Calculated properties

CsCl-type MgRh (space group Pm-3m) (r2SCAN structure) was studied in LAK + Boltzmann transport with a constant mean free path (remark: the same calculation in r2SCAN missed its lab check), where its ordinary weak-field Hall coefficient at 295 K (negative if electron-like) equals 0.977 ×10⁻¹⁰ m³/C. The complex formed by interstitial O and a substitutional Al impurity in Ge (defect charge -1, lattice constants taken from experiment) was studied in r2SCAN, where its Bader charge of Ge (one atom 2.5 Å from the defect's centre, the lower in value of 2 sorts there) equals -0.41 e, its Bader charge of Ge (one atom 2.5 Å from the defect's centre, the higher in value of 2 sorts there) equals 0.59 e, its Bader charge of Ge (mean over 2 atoms 2.9 Å from the defect's centre) equals -0.49 e, its Bader charge of Ge (mean over 4 atoms 3.7 Å from the defect's centre) equals 0.01 e, its Bader charge of Ge (one atom 3.9 Å from the defect's centre) equals -0.03 e and its Bader charge of Ge (mean over 2 atoms 4.1 Å from the defect's centre) equals 0.02 e. The reaction O(surface) + H2S(g) → S(surface) + H2O(g) on clean monoclinic ZrO₂(1̄11) surface after O-to-S exchange at 5.3 sites per nm² (1.33 nm² slab cell) was studied in r²SCAN+rVV10 (remark: not checked against measurements), where its mean reaction energy (from zero up to this coverage) equals 0.10 eV and its mean reaction energy (from 3.0 per nm² up to this coverage) equals 0.45 eV. Within r²SCAN+rVV10, a fully strained (unrelaxed in-plane) epitaxial Nb layer on Pt(100) (2-ML overlayer) (remark: the program warned about an electronic state) is found to have a work function of 4.73 eV, a shortest distance from the first layer to substrate Pt of 2.81 Å, a Bader charge per atom of the first layer of 0.73 e, a magnitude of the top layer's Hirshfeld spin moment per atom of 0.00 μB and a top layer's d-band centre relative to the Fermi level of 0.94 eV. Within rev-vdW-DF2, the reaction TaNF* + H* → TaN* + HF* on N-terminated ε-TaN(10-11) (remark: a reactant or product has no intact minimum) is found to have a Ta-F distance in the transition state (breaking bond) of 3.73 Å, a F-H distance in the transition state (forming bond) of 0.98 Å, a magnitude of the transition state's imaginary frequency (rigid slab) of 50 cm-1, a net Bader charge on the adsorbate in the transition state of -0.20 e and a zero-point correction to the forward barrier of 0.00 eV. Within LDA, polar o-HfO₂ with 6.25% of the cations replaced by Al and 1.56% of the O sites left vacant as compensation ((001) film with ε_xx = ε_yy = -2% in the film plane, one Hf₃₀Al₂O₆₃ SQS supercell, all polar units switched together via the tetragonal phase) (remark: not checked against measurements) is found to have a switching barrier of 68.5 meV per formula unit, an energy of the reversed state relative to the start, with the dopants left in place of 40.4 meV per formula unit and a spontaneous polarization (half the charge switched along c) of 54.0 μC/cm². wurtzite-structure GaN with 8.33% of its cation sites occupied by Sc (single-domain (0001) epitaxial film, -2% biaxial strain, alloy modeled by one Ga₄₄Sc₄N₄₈ SQS) was studied in r2SCAN (remark: the same calculation in r2SCAN+rVV10 missed its lab check), where its piezoelectric constant d33,f of a clamped film (along its normal) equals 1.52 pm/V. Diffusion of Pt-site W via Pt vacancies in Pt (path: the lowest for long-range travel) was studied in RPBE, where its migration barrier equals 2.69 eV. the pre-reaction complex of the gas-phase reaction Al(CH₃)₃ + Si(O)(OSiH₃)₂ → Al(OSi(CH₃)(OSiH₃)₂)(CH₃)₂ (singlet; second reactant: a molecular model of a silanone, which is an Si=O; surface modeled: silica) was studied in ωB97M-V//ωB97X-D3(BJ) (remark: not checked against measurements), where its enthalpy at 298 K relative to the separated reactants equals -27.9 kJ/mol. F adlayer on the Si-terminated TaSi₂(101̄2) surface (slab cell with a surface area of 1.53 nm²) was studied in optB88-vdW//rev-vdW-DF2 (remark: not checked against measurements; the surface itself rearranges; lies above a mixture of thinner and denser layers in rev-vdW-DF2), where its mean formation energy per adsorbate (7.9 per nm², against F2(g)) equals -3.96 eV. The complex formed by interstitial H and a P substitutional on Se in 2H-WSe₂ (2H polytype, at the measured lattice, charge 0, C3v symmetry, local vibrational mode: the 2nd highest of 4, a bend or wag of H across its bond to P, 2-fold degenerate) was studied in r2SCAN, where its harmonic wavenumber equals 640 cm-1, its harmonic wavenumber (from the fewer displacements used to compare functionals) equals 642 cm-1 and its harmonic wavenumber (D in place of the defect's H) equals 476 cm-1. Si substituting for Co at the coincidence interface of B20 CoSi(001) with Ti(0001) (substituting for Co 1.1 Å from the interface plane, one antisite atom per 1.15 nm², matched at 6:15 surface cells, rotated by 0°, Ti strained by 3.4% and -0.5%) was studied in r2SCAN (remark: not checked against measurements; an idealized interface, with no sites tried inside the Ti; the partner has distorted; a lower, rearranged form isn't counted; may not be fully relaxed; the host has moments that may be an artifact; the interface was relaxed in a higher electronic state), where its segregation energy from a substitutional site in bulk CoSi (negative if bound) equals -1.88 eV. An In atom (bonded to 6 O; 3.95 Å from the defect) at an O vacancy holding one H (charge +1; as H on metal; the missing O was bonded to 2 Ga and 1 Zn; nearest metals Ga at 1.8 Å, Zn at 1.8 Å, Ga at 2.9 Å, Zn at 3.8 Å and Ga at 3.9 Å) in amorphous InGaZnO₄ (a-InGaZnO₄) was studied in r2SCAN (remark: not checked against measurements; a learned potential made the glass; without the cell's charged background, about 0.2 eV higher per unit of positive charge; with the core hole its sign may differ), where its initial-state In 1s binding-energy shift (relative to its element's mean in the defect-free film) equals 0.30 eV and its initial-state In 1s binding-energy shift (relative to the same atom without the defect) equals -0.01 eV. The reaction TiCl4 → TiCl3* + Cl* at a full inhibitor layer of bis(dimethylamino)dimethylsilane (bound by SiMe2(NMe2)2 → SiC4H12N* + C2H6N*; 1.1 per nm²) on pristine TiN(100) (in-plane cell area 1.78 nm²) was studied in rev-vdW-DF2//r²SCAN+rVV10 (remark: not checked against measurements), where its transition-state energy (relative to the separated reactants) equals -2.24 eV, its activation barrier (from the adsorbed state) equals 0.28 eV, its shift of the transition-state energy by the inhibitor (inhibited less uninhibited surface, each at its best site) equals 0.38 eV and its reaction energy (from the separated reactants to the adsorbed products) equals -2.65 eV. Tricarbonyl(cycloheptatriene)molybdenum adsorbed on a full inhibitor layer of aniline (bound by aniline → C6H6N* + ½ H2; 2.0 per nm²), less one molecule per cell, on bare W(110) (1.48 nm² cell) was studied in transition-state theory on rev-vdW-DF2//r²SCAN+rVV10 (remark: not checked against measurements; the adsorbed molecule has taken so much charge that it has all but reacted; with estimated vibrations), where its Arrhenius activation energy of molecular desorption (250 °C) equals 5.44 eV, its log10 of the rate constant of molecular desorption in s⁻¹ (150 °C) equals -43.2, its log10 of the rate constant of molecular desorption in s⁻¹ (250 °C) equals -30.8 and its log10 of the rate constant of molecular desorption in s⁻¹ (350 °C) equals -22.4. Within transition-state theory with Eckart tunneling on r²SCAN-D4//ωB97X-D3(BJ) (ωB97X-V for some structures), the gas-phase silylation MoO2(acac)2 + SiH4 → MoO2(SiH3)(acac) + Hacac (Hacac: acetylacetone (enol), acac: acetylacetonate) (remark: not checked against measurements) is found to have a log10 of the rate constant in cm³ molecule⁻¹ s⁻¹ (100 °C, high-pressure limit) of -38.9, a log10 of the rate constant in cm³ molecule⁻¹ s⁻¹ (200 °C, high-pressure limit) of -33.6, a log10 of the rate constant in cm³ molecule⁻¹ s⁻¹ (300 °C, high-pressure limit) of -30.0 and a log10 of the rate constant in cm³ molecule⁻¹ s⁻¹ (400 °C, high-pressure limit) of -27.5. Within r²SCAN+rVV10, Ge dangling bond back-bonded to two Ge and one O near the Al₂O₃/Ge(001) interface (0.3 Å into the Ge from interface 2, the lower (001) face of Ge against Al2O3, total charge 0, reaction: Ge• + HF → Ge-F + H) (remark: one path at one site in one model; the released atom ends up bonded, not free; not checked against measurements) is found to have an energy of the final state relative to the neutral dangling bond alone and HF in the gas of -0.42 eV and a reaction energy from separated reactants to separated products of 1.58 eV. Ti-substituted ZnO (P63mc, Zn-site dopant fraction 6.25%, dopant concentration 2.6×10²¹ cm⁻³) (neutral dopants in a periodic supercell, undoped r2SCAN lattice parameters, without SOC) was studied in r2SCAN (remark: not checked against measurements), where its mean energy of the second-lowest majority-spin Ti d level in the conduction band (above the valence band edge) equals 4.49 eV, its bottom of the second-lowest majority-spin Ti d level in the conduction band (above the valence band edge) equals 4.06 eV, its top of the second-lowest majority-spin Ti d level in the conduction band (above the valence band edge) equals 5.08 eV, its filling of the second-lowest majority-spin Ti d level in the conduction band equals 0.0 % and its share on Ti of the second-lowest majority-spin Ti d level in the conduction band equals 62 %. the gas-phase dissociative ionization e⁻ + SiClBrI2 → SiClBrI⁺ + I + 2 e⁻ was studied in B2GP-PLYP-D3(BJ)//ωB97X-D3(BJ) (remark: not checked against measurements), where its thermochemical threshold energy at 0 K equals 10.42 eV. Within LDA on r²SCAN+rVV10 geometries, a shorted capacitor of tetragonal (P4mm) PbTiO3 (001) between Ru-ended RuAl(001) electrodes (17 cation planes thick, ending in PbO, CsCl-type RuAl strained to fit the film, abrupt single-domain model) (remark: the same calculation in r2SCAN+rVV10 missed its lab check; the electrode is strained by up to 8.0%; a band edge may be pinned at the Fermi level; includes any change in the interface's bonding) is found to have a change in the electron barrier on polarization switching (pointing away from the electrode minus toward it) of -0.11 eV. Within LAK on r²SCAN geometries, a Zn atom (neighbours O at 1.99, 2.00 and 2.02 Å; H at 1.57 Å; nearest metal In at 3.06 Å; 1.57 Å from the defect) at interstitial H (charge -1; as H on metal; nearest metals Zn at 1.6 Å, In at 2.1 Å, In at 2.9 Å, In at 3.0 Å and In at 3.1 Å) in amorphous phase of In-Ga-Zn-O with 4:2:3 cation stoichiometry (remark: such values missed their lab check; a learned potential made the glass; usually not the lowest form at this charge) is found to have a quadrupole coupling C_Q of ⁶⁷Zn of -24.6 MHz and a field-gradient asymmetry η of 0.85. Within HSE06 on r²SCAN+rVV10 geometries, trilayer MoS₂–WS₂–WS₂ stacked AbA–CaC–AbA from the bottom up (site letters run upward, cations lowercase and anions uppercase, layers constrained to equal in-plane lattice constants) (remark: not checked against measurements) is found to have a valence band maximum relative to the vacuum above (at Γ) of -5.661 eV, a share of the valence band maximum on layer 1 from the bottom of 13 %, a share of the valence band maximum on layer 2 from the bottom of 58 %, a share of the valence band maximum on layer 3 from the bottom of 28 %, a conduction band minimum relative to the vacuum above (at K) of -4.202 eV and a share of the conduction band minimum on layer 1 from the bottom of 100 %. the gas-phase oxidative addition Ru(PhEt) + H2O → RuH(PhEt)(OH) (PhEt: ethylbenzene) was studied in ωB97X-D3(BJ) (ωB97X-V for some structures), where its reaction entropy at 298 K and 1 bar equals -165.3 J/(mol K) and its zero-point contribution to the reaction enthalpy equals 8.3 kJ/mol. an isolated system of two neutral silver atoms (lowest electronic state found, head-on collision, vs. center-of-mass energy) was studied in scalar-relativistic r²SCAN (remark: not checked against measurements), where its distance of closest approach (at 1000 eV) equals 0.705 Å and its distance of closest approach (at 3000 eV) equals 0.509 Å.